La2AsSb (R-3m), P substituting for Sb, 1 in 7 / HSE06 (remark: doubtful: it includes the strain energy of another functional's geometry) / substitutional energy -0.35 eV
B1 In3 N4 (P$\bar{4}$3m, No. 215), neutral hydrogen interstitial, simulation box of 64 atoms / HSE06 / calculated widest band gap in the vicinity of the Fermi level 0.677 eV / calculated highest occupied to lowest unoccupied eigenvalue gap 0.000 eV
Nb5 Pd1 V3 (Imm2, No. 44) / PBEsol / V/N 15.7 Å3/atom
Pd2 Pt1 Se3 Te3 (P3m1, No. 156) / PBEsol / lowest zone-center optical phonon frequency (negative if imaginary) 36.71 1/cm
Zr2Nb2C3 (R-3m), (11-20) surface, 8.0 Å film / PBEsol / calculated energy band gap 0.00 eV
ordered BaTe$_{0.25}$Se$_{0.75}$S (Cm, No. 8) / r2SCAN+D3(BJ) / ΔE$_f$ -1.63 eV/atom
As2 Ni1 Sr1 V1 (I$\bar{4}$m2, No. 119), neutral vacant nickel site, simulation box of 25 atoms / r2SCAN / density of states within about 0.4 eV of the Fermi energy 0.466 states/eV per atom / spin polarisation in the vicinity of the Fermi level 48.42 % / total magnetic moment per cell 5.147 μB / largest local spin magnetic moment μ$_{spin}$ 1.538 μB
ordered GaAlSTe$_{1.5}$Se$_{0.5}$ (P1, No. 1) / r2SCAN / average electron effective mass 0.50 mₑ